First-principles data

AlN, H interstitial defect next to a B-for-Al substitution, M_tot = 1 μ_B at q = 0, M_tot = 0 μ_B at q = -1, metastable state at q = 0; HSE06 (remark: one charge is never the lowest (negative U)); E(0/-) - E_VBM 1.88 eV; E_CBM - E(0/-) 3.72 eV
gaseous SnH(OMe)3, name: hydridotrimethoxotin; G0W0@ωB97X-D3(BJ)//ωB97X-D3(BJ); binding energy of the occupied level numbered 1 from the HOMO, degenerate sets counted once 10.5 eV
polar Pca2₁ phase of Hf₀.₅Zr₀.₅O₂ with 12.5 cat.% Ti, Hf₁₄Zr₁₄Ti₄O₆₄ SQS supercell, one configuration, matched to the polar phase's (001) plane at 0% biaxial strain, own lowest-energy orientation; LDA (remark: not checked against measurements); computed Eg (counting any defect levels) 2.97 eV
isolated slab with 5 metal-atom layers built from bulk non-polar Pbcn Hf₀.₅Zr₀.₅O₂ in the (111) orientation, 4.9 × 5.7 × 5.2 Å indexing cell, Hf,Zr alternating planes, laterally relaxed, areas of the bulk-cut cell, bare; r²SCAN+rVV10 (remark: not checked against measurements; the film left that phase as it relaxed, and what it became depends on the search); effective coordination number (ECN) in cation layer 1 from the surface, top and bottom averaged 6.4; effective coordination number (ECN) in cation layer 2 from the surface, top and bottom averaged 6.7; effective coordination number (ECN) in cation layer 3 from the surface, top and bottom averaged 6.7
non-crystalline CaMgSi₂O₆, reaction Si-O + NH3 → Si-NH2 + H-O of one molecule with one Si-O bond, for a representative 1.68 Å bond between the Si under attack (bound to 4 O) and the leaving-group O (bound to 2 Si and 1 Ca, at 89° and 124° to the bond); PBE0-D3(BJ) on r²SCAN+rVV10 geometries (remark: the same calculation in r2SCAN+rVV10 missed its lab check on reaction energies; a learned potential made the glass; other bonds change too; the search is unsure in glasses with a metal; includes a lasting rearrangement of the glass); ΔEr with respect to the isolated gas molecule and the empty glass host (exothermic if < 0) 1.14 eV
low quartz (SiO₂), S-for-O substitution next to a C-for-O substitution, charge +1, spin 1/2, about C1 symmetry, nucleus: S with 1 C at 1.76 Å and 2 Si at 2.18 to 2.27 Å, part of the defect, 1.76 Å from the atom with the most spin; DD-PBE0 on HSE06 geometries (remark: the isotropic part lacks core polarization); ³³S hfcc a_iso 25.6 MHz; anisotropic ³³S hyperfine parameter b (A∥ = a + 2b) 8.52 MHz
amorphous phase of In-Ga-Zn-O with 3:1:1 cation stoichiometry, In atom (bonded to 7 O at 2.13 to 2.62 Å), quenched, defect-free, sample ID 7; HSE06 on r²SCAN geometries (remark: such values missed their lab check, which had only other elements; a learned potential made the glass); ¹¹⁵In NMR quadrupolar coupling parameter C_Q -180 MHz
monoclinic HfO₂ in P2₁/c, S-for-O substitution next to an Al-for-Hf substitution, charge 0, spin 1/2, on the O site with 3 Hf at a mean 2.08 Å, about C1 symmetry, nucleus: O with 3 Hf at 2.05 to 2.14 Å, 2.67 Å from the atom with the most spin; HSE06 (remark: this charge is never the stable one); site-projected net spin of p character (PAW sphere) 0.035 electrons
amorphous phase of In-Ga-Zn-O with 2:1:3 cation stoichiometry, O atom (bonded to 1 In, 1 Ga and 1 Zn; 3.94 Å from the defect) at an O vacancy (charge 0; the missing O was bonded to 1 In and 2 Zn; nearest metals Zn at 1.2 Å, In at 1.8 Å, Zn at 2.5 Å, Zn at 3.3 Å and Zn at 3.3 Å); LAK on r²SCAN geometries (remark: such values missed their lab check; a learned potential made the glass); NQCC C_Q for ¹⁷O 4.71 MHz
pristine Ta(110), Si atom (bonded to N and 3 C) of intact adsorbed SiMe3(NMe2), coverage = 0.81/nm2; r²SCAN ΔSCF on r²SCAN+rVV10 geometries (remark: not checked against measurements); core-level Si 2p3/2 binding-energy shift (relative to Si bonded to N and 3 C in gaseous SiMe3(NMe2), after adding the adsorbate-free surface's work function) 0.40 eV; initial-state part of the Si 2p3/2 shift (relative to Si bonded to N and 3 C in gaseous SiMe3(NMe2), after adding the adsorbate-free surface's work function) 2.29 eV; final-state (screening) part of the Si 2p3/2 shift (relative to Si bonded to N and 3 C in gaseous SiMe3(NMe2), after adding the adsorbate-free surface's work function) -1.89 eV
Ru2Al3 in I4/mmm, Os2Al3-type structure, in shear on (110) along [1-10], other stresses relaxed; r²SCAN; ρv² of the slowest elastic wave under 17.5% shear strain 43.6 GPa
gaseous Sn(tBu)(NMe2)2, name: (tert-butyl)bis(dimethylamido)tin; binary-encounter-Bethe (BEB) theory on G0W0 levels//ωB97X-D3(BJ) (remark: not checked against measurements); total ionization cross section at an incident electron energy of 8 eV 0.252 Å²; total ionization cross section at an incident electron energy of 10 eV 1.35 Å²; total ionization cross section at an incident electron energy of 12 eV 2.81 Å²; total ionization cross section at an incident electron energy of 15 eV 6.29 Å²; total ionization cross section at an incident electron energy of 20 eV 14.1 Å²; total ionization cross section at an incident electron energy of 30 eV 25.0 Å²
gaseous InMe(NEt2), name: (diethylamido)(methyl)indium; G0W0@ωB97X-D3(BJ)//ωB97X-D3(BJ) (remark: not checked against measurements); binding energy of the occupied level numbered 1 from the HOMO, degenerate sets counted once 7.2 eV; binding energy of the occupied level numbered 2 from the HOMO, degenerate sets counted once 7.7 eV; binding energy of the occupied level numbered 3 from the HOMO, degenerate sets counted once 9.5 eV; binding energy of the occupied level numbered 4 from the HOMO, degenerate sets counted once 10.1 eV; binding energy of the occupied level numbered 5 from the HOMO, degenerate sets counted once 11.8 eV; binding energy of the occupied level numbered 6 from the HOMO, degenerate sets counted once 11.9 eV
HfSiO4 in I41/amd, Si on Hf's site next to Si on Hf's site, charge +2, C1 symmetry, local vibrational mode: the highest of 4 found about its light atoms, in a phonon gap; r²SCAN (remark: further local modes may be missing); modal KE fraction (O neighbour, 1.72 Å from defect Si) 0.04; fraction of the mode's kinetic energy on an O atom 1.60 Å from the defect's Si (smaller fraction of 2 such atoms) 0.03; kinetic energy fraction of the mode localized on an O atom near the defect 0.02
Al_Zn-doped Zn₂SnO₄ (P₄₁₂₂) at 6.25% site fraction, 1.5×10²¹ Al/cm³, ordered neutral dopants, site CN = 6 (O neighbors), undoped-host lattice (r2SCAN), site sym. 2, w/o SOC; LAK on r²SCAN geometries (remark: the same calculation in HSE06 missed its lab check); optical bandgap increase with EF raised rigidly in the undoped host bands to give the same electron count 1.357 eV; m*e,opt of the undoped host in the RBA at matched carrier density 0.466 m₀; unscreened plasma frequency ħω_p (rigid-band model of the undoped host, same electron density) 2.14 eV
decomposition of Si₃H₈* to SiH₃SiHSiH₃* + H* on Co/Si-terminated CoSi(100) preloaded with 1.9 (Cp)/nm², periodic surface cell of 1.56 square nanometres; harmonic transition-state theory on r²SCAN+rVV10//rev-vdW-DF2 (remark: the same calculation in rev-vdW-DF2 missed its lab check on clean surfaces' barriers; an adsorbate has partly split; an adsorbed state may be short-lived; it may split as it lands; the slab's lower magnetic state isn't used); log10(k1/s⁻¹), forward step, T = 200 °C 9.8; log10(k1/s⁻¹), forward step, T = 300 °C 10.4; log10(k1/s⁻¹), forward step, T = 400 °C 10.9
Ge–Ge oxidation by H₂SO₅(aq) in the GeH(GeH₃)₂-GeH₃ cluster model of Ge, 1 mol dm⁻³ preassociated etchant, 3 further water molecules treated explicitly, oxidation in one elementary step; LC-ωPBE-D3(BJ)/SMD//B3LYP-D4 (remark: this method missed its lab check; B3LYP-D4 and ωB97M-V disagree, so the saddle may be misplaced; ωB97M-V's barriers for Ge and SiGe are far above those from measured etch rates); Δ‡G at 25 °C (greatest increase from the reactants or any preceding local minimum) 165.1 kJ/mol; log10(k_Eyring/s⁻¹) per bond at 25 °C with 1 mol/L pre-associated etchant -16.1
a bilayer of GaSe-type Ga2SSe (S-Ga-Ga-Se from the bottom) on SnS2 in AbC BaaB stacking, sites lettered from the bottom, anions in capitals, strained to a common lattice; LDA (remark: not checked against measurements); energy relative to AbC AccA stacking 3.54 meV per unit cell; spacing of the atomic planes bounding the van der Waals gap 2.898 Å; Δφ (electrostatic potential in vacuum, above minus below) 227.2 mV; rigid-layer shear mode frequency 18.2 1/cm; interlayer breathing frequency ωLB in the rigid-layer model 29.5 1/cm
non-crystalline Ga-Zn oxide of metal composition Ga:Zn = 1:2, 11 O atoms (those within 4 Å of the defect) at an O vacancy holding one H (charge -1; as H on metal; the missing O was bonded to 1 Ga and 3 Zn; nearest metals Zn at 1.8 Å, Zn at 1.9 Å, Ga at 2.3 Å, Zn at 2.4 Å and Zn at 3.3 Å); r²SCAN (remark: not checked against measurements; a learned potential made the glass; metals trap two of the electrons, and in HSE06 such forms are almost never as stable as charge +1; includes a lasting rearrangement of the glass; without the cell's charged background, about 0.2 eV higher per unit of positive charge); mean initial-state ΔEB(O 1s) relative to the same atoms with no defect 0.05 eV
non-crystalline In-Ga oxide of metal composition In:Ga = 1:2, O atom (of a hydroxyl; neighbours Ga at 1.92 Å (which has 4 O), In at 2.13 Å (6 O); H at 0.976 Å; 0.98 Å from the defect) at interstitial H (charge +1; as a hydroxyl; nearest metals Ga at 2.5 Å, In at 2.6 Å, Ga at 2.7 Å, Ga at 2.8 Å and In at 3.2 Å); r²SCAN ΔSCF (remark: a learned potential made the glass; without the cell's charged background, about 0.2 eV higher per unit of positive charge); O 1s binding energy relative to the average for oxygen in the defect-free film 1.63 eV
amorphous In-Ga oxide (In:Ga = 1:5), Ga atom (bonded to 4 O; to 5 O without the defect; 2.22 Å from the defect) at an O vacancy (charge +2; the missing O was bonded to 2 In and 2 Ga; nearest metals Ga at 1.7 Å, Ga at 2.2 Å, In at 2.5 Å, In at 2.9 Å and Ga at 3.1 Å); r²SCAN (remark: not checked against measurements; a learned potential made the glass; includes a lasting rearrangement of the glass; without the cell's charged background, about 0.2 eV higher per unit of positive charge; with the core hole its sign may differ); initial-state ΔBE(Ga 1s) vs. the Ga mean in the defect-free film 0.58 eV; Ga 1s binding energy shift in the initial-state approximation, relative to the same atom without the defect 0.32 eV
reaction Rh(MeCp)(chd)* → Rh(MeCp)* + chd* on Rh(111) precovered with 10.2 H per nm², 1.57 nm² cell, chd: 1,3-cyclohexadiene; harmonic transition-state theory on RPBE//rev-vdW-DF2 (remark: any barrier to entering the layer is left out; the saddle is mainly another motion than the bond's breaking; may be too fast, as any rise to the separated fragments isn't counted); log10 of the unblocked reaction probability per gas-surface encounter at 300 °C (no blocking by the layer) -22.4
reaction Ni(EtCp)2* → Ni(EtCp)* + (EtCp)* on Ni/Si-terminated NiSi(111) precovered with 2.6 N(CH3)2 per nm², periodic surface cell of 1.54 square nanometres; RPBE//rev-vdW-DF2 (remark: a lower path may have been missed; any barrier to entering the layer is left out; only an estimate, as no saddle converged); saddle-point energy with respect to the gaseous reactant 2.07 eV
ordered In₀.₅Al₀.₅P in P4̄m2, C-for-P substitution, using elemental reference phases for the atomic chemical potentials; r²SCAN with HSE06 band edges (remark: not checked against measurements); ΔHf (EF = E_VBM + Eg/2) 2.46 eV; defect charge state q (EF at midgap) -1 e